Simulation summary

clean GaAs(110) surface, surface As atom (bonded to 3 Ga, and to F of the adsorbate; 0.4 Å below the adsorbate-free surface's top heavy atom) beside reacted F2 (split into F (on As) and F (on Ga)), surface concentration Γ = 0.74 nm⁻² | r2SCAN ΔSCF on r2SCAN+rVV10 geometries (remark: its lab check passed, but had no case like this; other products may be lower) | core-level As 3d5/2 binding-energy shift (relative to the substrate's own line): 1.36 eV | initial-state part of the As 3d5/2 shift (relative to the substrate's own line): 1.08 eV | final-state (screening) part of the As 3d5/2 shift (relative to the substrate's own line): 0.28 eV